MgGa6Al (space group P4/mmm), neutral Al vacancy, 32-atom cell, from the pure elements / DFT (LDA) (remark: doubtful: it includes the strain energy of another functional's geometry) / formation energy 0.1 eV
orthorhombic ordered Cd0.75Zn0.25Se0.5Te0.5 (space group Pmm2, No. 25), neutral Te_i, 32-atom simulation cell, with respect to the elemental phases / BLYP+D3 (remark: doubtful: it includes the strain energy of another functional's geometry) / formation energy 1.8 eV
Cd2HgTe3 (space group P3m1), neutral H interstitial, 36-atom cell, from the pure elements / PBEsol+D3(BJ) (remark: doubtful: it includes the strain energy of another functional's geometry) / formation energy 1.1 eV
triclinic Ge3 Sb2 Se3 Te3 (space group P1, No. 1), neutral O_i, 33-atom simulation cell, with respect to the elemental phases / MACE-MPA-0 (machine-learned potential) (remark: doubtful: it includes the strain energy of another functional's geometry) / formation energy -1.4 eV
trigonal N6 Nb1 Ti1 Zr4 (space group P3m1, No. 156), neutral Zr_Nb, 48-atom simulation cell, with respect to the elemental phases / DFT-PBEsol / formation energy -1.5 eV
trigonal Lu1 Rh1 Sn1 (space group P31m, No. 157), neutral V_Lu, 27-atom simulation cell, with respect to the elemental phases / DFT (r2SCAN) / formation energy 3.6 eV
tetragonal ordered IrGa0.2Al0.8 (space group P4/mmm, No. 123), neutral Ga_Ir (site 1 of 3), 40-atom simulation cell, with respect to the elemental phases / PET-OMat-S (machine-learned potential) / formation energy 2.8 eV
cubic Cr1 Fe4 Rh1 (space group F-43m, No. 216), neutral Fe_Rh, 24-atom simulation cell, with respect to the elemental phases / MACE-MPA-0 (machine-learned potential) / formation energy 0.5 eV
trigonal As2 Te1 (space group P-3m1, No. 164), neutral V_Te (6-fold site), 63-site supercell, μ_Te at the Te-rich limit / MS-B86bl (remark: doubtful: it includes the strain energy of another functional's geometry) / formation energy 1.5 eV
orthorhombic Pd1 Ru3 Si3 Zr2 (space group Amm2, No. 38), neutral V_Si (next to 1 Pd, 6 Ru and 2 Zr), 36-atom simulation cell, with respect to the elemental phases / DFT (r2SCAN) / formation energy 2.3 eV
tetragonal ordered ZnS0.25Se0.5Te0.25 (space group I-4, No. 82), neutral V_Se (site 1 of 2), 32-atom simulation cell, with respect to the elemental phases / SCAN (remark: doubtful: it includes the strain energy of another functional's geometry) / formation energy 4.1 eV
TaW3S7Se (space group Pm), neutral Se-on-W antisite (next to 5 S and 1 Se), 24-atom cell, from the pure elements / optB88-vdW (remark: doubtful: it includes the strain energy of another functional's geometry) / formation energy 6.1 eV
rhombohedral C1 Cs1 O3 (space group R-3c, No. 167), neutral V_Cs, 40-atom simulation cell, with respect to the elemental phases / DFT-PBEsol (remark: doubtful: the cells may be in different spin or electronic states, so their differences needn't come from the stated change) / formation energy 3.5 eV
trigonal ordered BeCd0.25Zn0.75Te2 (space group P3m1, No. 156), neutral V_Be (site 2 of 4), 48-atom simulation cell, with respect to the elemental phases / DFT-PBEsol (remark: doubtful) / formation energy 1.9 eV
monoclinic Ru3 Y3 Zn8 (space group C2/m, No. 12), neutral V_Y (12-fold site), 28-atom simulation cell, with respect to the elemental phases / DFT (r2SCAN) / formation energy 3.1 eV
tetragonal Au1 Cu2 Ga1 S4 (space group I-42m, No. 121), neutral S_Au, 32-atom simulation cell, with respect to the elemental phases / hybrid DFT (HSE06) (remark: doubtful: it includes the strain energy of another functional's geometry) / formation energy 1.0 eV
orthorhombic ordered CdS0.25Se0.5Te0.25 (space group Amm2, No. 38), neutral V_Se, 32-atom simulation cell, with respect to the elemental phases / DFT-PBEsol / formation energy 2.3 eV
hexagonal Mg14 Ni1 Sn1 (space group P-6m2, No. 187), neutral B_i, 32-atom simulation cell, with respect to the elemental phases / DFT (r2SCAN) (remark: doubtful: it includes the strain energy of another functional's geometry) / formation energy 0.9 eV
monoclinic N4 W3 Zr3 (space group C2, No. 5), neutral V_N (site 1 of 2), 30-atom simulation cell, with respect to the elemental phases / DFT (r2SCAN) / formation energy 2.3 eV
monoclinic Ge3 Si7 Sn2 (space group Pm, No. 6), neutral Si_Sn (next to 4 Si), 24-atom simulation cell, with respect to the elemental phases / DFT (r2SCAN) / formation energy -0.3 eV
trigonal ordered NbWS2.5Te1.5 (space group P3m1, No. 156), neutral Te_S (site 5 of 5), 36-atom simulation cell, with respect to the elemental phases / r2SCAN+D3(BJ)-ATM / formation energy 1.0 eV
tetragonal Ag1 Mo7 (space group P4/mmm, No. 123), neutral B_i, 32-site supercell, μ_Ag at the Ag-rich limit / hybrid DFT (HSE06) (remark: doubtful: it includes the strain energy of another functional's geometry) / formation energy 0.7 eV
Ta3Nb5P8 (space group P1), neutral Nb-on-Ta antisite (site 1 of 2), 32-atom cell, from the pure elements / r2SCAN+D3(BJ)-ATM+SOC (remark: doubtful: it includes the strain energy of another functional's geometry) / formation energy -0.2 eV
Ca2AgZn2P3 (space group P63/mmc), neutral P-on-Zn antisite, 48-atom cell, from the pure elements / DFT (r2SCAN) / formation energy 2.7 eV